formula & space group & system & functional & remark & principal ¹³⁹La hyperfine coupling of smallest magnitude [MHz] & middle eigenvalue of the ¹³⁹La hyperfine interaction tensor (ordered by absolute value) [MHz] & ¹³⁹La A-tensor principal component (largest in magnitude) [MHz] \\
\hline
hexagonal lanthanum(III) oxide & P3̄m1 & substitutional yttrium impurity at the lanthanum site adjacent to an oxygen vacancy, charge +1, spin 1/2, on the O site with 6 La at a mean 2.73 Å, about Cs symmetry, nucleus: La with 7 O at 2.35 to 2.74 Å, 7.33 Å from the atom with the most spin & HSE & the isotropic part lacks core polarization & 11.2 & 11.2 & 11.8 \\